Simulation summary

crystal; space group; case; functional; remark; result
WV; -; film, in (100) orientation,, ≈8-Å-thick layer; GGA-PBEsol; -; "electronic DOS in a window of about ±0.2 eV centered on the Fermi energy 1.207 states/eV per atom; electron spin polarization in an energy window around EF 17.04 %; maximum local spin moment 1.111 μB"
HgSb2; I4_1/amd, No. 141; -; DFT-LDA; doubtful; electronic DOS in a window of about ±0.2 eV centered on the Fermi energy 0.414 states/eV per atom
(101)-oriented ScY2Ge2 surface; P4/mbm, No. 127; t_film = 9.1 Å; vdW-DF3-opt1; -; electronic DOS in a window of about ±0.2 eV centered on the Fermi energy 0.894 states/eV per atom
(110)-oriented CuLa4Mg surface; P4/mmm, No. 123; t_film = 10.4 Å; r2SCAN meta-GGA; -; electronic DOS in a window of about ±0.2 eV centered on the Fermi energy 1.307 states/eV per atom